| compound | system | method | remark | result |
|---|---|---|---|---|
| gas-phase reaction La(NHMe)3 → La(NHMe)2 + NHMe | - | ωB97M-V//PBE0-D3(BJ) | not checked against measurements | bond dissociation enthalpy at 298 K 364.3 kJ mol⁻¹; free energy change ΔG for the reaction at 298 K, 1 bar 311 kJ mol⁻¹; free energy change ΔG for the reaction at 500 K, 1 bar 273 kJ mol⁻¹; free energy change ΔG for the reaction at 700 K, 1 bar 235 kJ mol⁻¹ |
| the gas-phase reaction Si(NMe2)3(acac) → Si(NMe2)3 + acac | acac: acetylacetonato | PBE0-D3(BJ) | not checked against measurements | bond dissociation enthalpy at 298 K 405.0 kJ mol⁻¹; reaction entropy at 298 K and 1 bar 217 J/(mol K) |
| gas-phase reaction LuBr3 → LuBr2 + Br | - | CCSD(T)//PBE0-D3(BJ) | not checked against measurements | bond dissociation enthalpy at 298 K 438.9 kJ mol⁻¹ |
| gas-phase reaction HfCl2(OH)2 → HfCl2(OH) + OH | - | ωB97M-V//PBE0-D3(BJ) | not checked against measurements | bond dissociation enthalpy at 298 K 549.9 kJ mol⁻¹; free energy change ΔG for the reaction at 298 K, 1 bar 507 kJ mol⁻¹; free energy change ΔG for the reaction at 500 K, 1 bar 478 kJ mol⁻¹; free energy change ΔG for the reaction at 700 K, 1 bar 450 kJ mol⁻¹ |
| gas-phase reaction PMe2(iPr) → PMe2 + iPr | - | PBE0-D3(BJ) | - | bond dissociation enthalpy at 298 K 273.0 kJ mol⁻¹; reaction entropy at 298 K and 1 bar 200 J/(mol K) |
| gas-phase reaction Ge(dmamp)2 → Ge(dmamp) + dmamp | dmamp: 1-dimethylamino-2-methyl-2-propoxo | ωB97M-V//PBE0-D3(BJ) | not checked against measurements | bond dissociation enthalpy at 298 K 405.0 kJ mol⁻¹; free energy change ΔG for the reaction at 298 K, 1 bar 337 kJ mol⁻¹; free energy change ΔG for the reaction at 500 K, 1 bar 289 kJ mol⁻¹; free energy change ΔG for the reaction at 700 K, 1 bar 241 kJ mol⁻¹ |
| gas-phase reaction MoCl5(OMe) → MoCl5 + OMe | - | ωB97M-V//PBE0-D3(BJ) | not checked against measurements; unsure, as CCSD(T) disagrees | bond dissociation enthalpy at 298 K 157.8 kJ mol⁻¹; free energy change ΔG for the reaction at 298 K, 1 bar 106 kJ mol⁻¹; free energy change ΔG for the reaction at 500 K, 1 bar 71 kJ mol⁻¹; free energy change ΔG for the reaction at 700 K, 1 bar 36 kJ mol⁻¹ |
| gas-phase reaction RhCp(C2H4)(CO) → RhCp(CO) + C2H4 | - | ωB97M(2)//PBE0-D3(BJ) | not checked against measurements; a ground state's spin is unsure | bond dissociation enthalpy at 298 K 213.8 kJ mol⁻¹ |
| gas-phase reaction InCl2(OSiH3) → InCl2 + OSiH3 | - | PBE0-D3(BJ) | not checked against measurements | bond dissociation enthalpy at 298 K 336.6 kJ mol⁻¹; reaction entropy at 298 K and 1 bar 159 J/(mol K) |
| gas-phase reaction Te(iBu)Cl → TeCl + iBu | - | ωB97M(2)//PBE0-D3(BJ) | spin-orbit coupling is treated only roughly | bond dissociation enthalpy at 298 K 227.4 kJ mol⁻¹ |
| gas-phase reaction Ag(hfac)(NH3) → Ag(hfac) + NH3 | hfac: hexafluoroacetylacetonato | r2SCAN-D4//PBE0-D3(BJ) | not checked against measurements | bond dissociation enthalpy at 298 K 115.3 kJ mol⁻¹ |
| the gas-phase reaction Ti(tBu)Cl3 → TiCl3 + tBu | - | CCSD(T)//PBE0-D3(BJ) | - | bond dissociation enthalpy at 298 K 212.5 kJ mol⁻¹ |
| gas-phase reaction Ge(vinyl)4 → Ge(vinyl)3 + vinyl | - | ωB97M(2)//PBE0-D3(BJ) | not checked against measurements | bond dissociation enthalpy at 298 K 366.2 kJ mol⁻¹ |
| gas-phase reaction AlMe2(SMe) → AlMe2 + SMe | - | ωB97M(2)//PBE0-D3(BJ) | not checked against measurements | bond dissociation enthalpy at 298 K 386.1 kJ mol⁻¹ |
| the gas-phase reaction Cu(allyl) → Cu + allyl | - | PBE0-D3(BJ) | not checked against measurements | bond dissociation enthalpy at 298 K 164.8 kJ mol⁻¹; reaction entropy at 298 K and 1 bar 110 J/(mol K) |
| gas-phase reaction SiMe3(NCO) → SiMe3 + NCO | - | ωB97M(2)//PBE0-D3(BJ) | not checked against measurements | bond dissociation enthalpy at 298 K 527.0 kJ mol⁻¹ |
| gas-phase reaction RhCp(CO)(PH3) → RhCp(CO) + PH3 | - | ωB97M(2)//PBE0-D3(BJ) | not checked against measurements; a ground state's spin is unsure | bond dissociation enthalpy at 298 K 213.0 kJ mol⁻¹ |
| gas-phase reaction Ga(nBu)Cl2 → GaCl2 + nBu | - | CCSD(T)//PBE0-D3(BJ) | not checked against measurements | bond dissociation enthalpy at 298 K 312.0 kJ mol⁻¹ |
| the gas-phase reaction B(SiCl3)Cl2 → BCl2 + SiCl3 | - | r2SCAN-D4//PBE0-D3(BJ) | not checked against measurements | bond dissociation enthalpy at 298 K 329.2 kJ mol⁻¹ |
| gas-phase reaction ReCp(CO)2(PH3) → ReCp(CO)(PH3) + CO | - | PBE0-D3(BJ) | not checked against measurements; a ground state's spin is unsure | bond dissociation enthalpy at 298 K 314.2 kJ mol⁻¹; reaction entropy at 298 K and 1 bar 158 J/(mol K) |
| gas-phase reaction AsH2(NMe2) → AsH2 + NMe2 | - | PBE0-D3(BJ) | not checked against measurements | bond dissociation enthalpy at 298 K 215.6 kJ mol⁻¹; reaction entropy at 298 K and 1 bar 172 J/(mol K) |
| gas-phase reaction AlMe(NMe2)2 → Al(NMe2)2 + Me | - | PBE0-D3(BJ) | not checked against measurements | bond dissociation enthalpy at 298 K 339.5 kJ mol⁻¹; reaction entropy at 298 K and 1 bar 150 J/(mol K) |
| gas-phase reaction MoCl5 → MoCl4 + Cl | - | PBE0-D3(BJ) | - | bond dissociation enthalpy at 298 K 181.7 kJ mol⁻¹; reaction entropy at 298 K and 1 bar 137 J/(mol K) |
| gas-phase reaction NH2Cl → NHCl + H | - | ωB97M-V//PBE0-D3(BJ) | not checked against measurements | bond dissociation enthalpy at 298 K 384.0 kJ mol⁻¹; free energy change ΔG for the reaction at 298 K, 1 bar 350 kJ mol⁻¹; free energy change ΔG for the reaction at 500 K, 1 bar 325 kJ mol⁻¹; free energy change ΔG for the reaction at 700 K, 1 bar 300 kJ mol⁻¹ |
| gas-phase reaction AlH3(CO) → AlH3 + CO | - | ωB97M-V//PBE0-D3(BJ) | this method missed its lab check | bond dissociation enthalpy at 298 K 40.8 kJ mol⁻¹; free energy change ΔG for the reaction at 298 K, 1 bar 5 kJ mol⁻¹; free energy change ΔG for the reaction at 500 K, 1 bar -20 kJ mol⁻¹; free energy change ΔG for the reaction at 700 K, 1 bar -43 kJ mol⁻¹ |
| the gas-phase reaction SiH3(NSi2H6) → SiH2(NSi2H6) + H | NSi2H6: disilylamido | ωB97M-V//PBE0-D3(BJ) | - | bond dissociation enthalpy at 298 K 385.0 kJ mol⁻¹; free energy change ΔG for the reaction at 298 K, 1 bar 346 kJ mol⁻¹; free energy change ΔG for the reaction at 500 K, 1 bar 318 kJ mol⁻¹; free energy change ΔG for the reaction at 700 K, 1 bar 289 kJ mol⁻¹ |
| gas-phase reaction Hf(NMe2)3(O2CH) → Hf(NMe2)3 + O2CH | - | ωB97M-V//PBE0-D3(BJ) | not checked against measurements; the functionals disagree widely | bond dissociation enthalpy at 298 K 577.6 kJ mol⁻¹; free energy change ΔG for the reaction at 298 K, 1 bar 524 kJ mol⁻¹; free energy change ΔG for the reaction at 500 K, 1 bar 487 kJ mol⁻¹; free energy change ΔG for the reaction at 700 K, 1 bar 449 kJ mol⁻¹ |
| gas-phase reaction MoOCl4 → MoCl4 + O | - | ωB97M(2)//PBE0-D3(BJ) | not checked against measurements | bond dissociation enthalpy at 298 K 483.5 kJ mol⁻¹ |
| gas-phase reaction BCl2(OPh) → BCl2 + OPh | - | CCSD(T)//PBE0-D3(BJ) | not checked against measurements | bond dissociation enthalpy at 298 K 480.8 kJ mol⁻¹ |
| gas-phase reaction Ir(allyl)(CO)3 → Ir(CO)3 + allyl | - | CCSD(T)//PBE0-D3(BJ) | not checked against measurements; the program warned about an electronic state | bond dissociation enthalpy at 298 K 276.9 kJ mol⁻¹ |
| gas-phase reaction ZnMe(dmp) → ZnMe + dmp | dmp: 3-dimethylaminopropyl | CCSD(T)//PBE0-D3(BJ) | not checked against measurements | bond dissociation enthalpy at 298 K 350.6 kJ mol⁻¹ |
| gas-phase reaction WEtCl5 → WCl5 + Et | - | ωB97M-V//PBE0-D3(BJ) | spin-orbit coupling is treated only roughly | bond dissociation enthalpy at 298 K 76.4 kJ mol⁻¹; free energy change ΔG for the reaction at 298 K, 1 bar 22 kJ mol⁻¹; free energy change ΔG for the reaction at 500 K, 1 bar -15 kJ mol⁻¹; free energy change ΔG for the reaction at 700 K, 1 bar -51 kJ mol⁻¹ |